Computed values

ZrO2 in the tetragonal P42/nmc structure with Ca replacing 6.25% of the cations, charge-balanced by vacancies on 3.12% of the O sites, epitaxial constraint: polar phase (111), biaxial strain 0%, orientation of lowest energy for this phase, 1 SQS, Zr30Ca2O62; r2SCAN+rVV10; effective coordination number of Ca: 7.2; mean bond length of Ca: 2.373 Å; effective coordination number of Zr: 6.7; mean bond length of Zr: 2.153 Å; effective coordination number of O: 3.4; mean bond length of O: 2.161 Å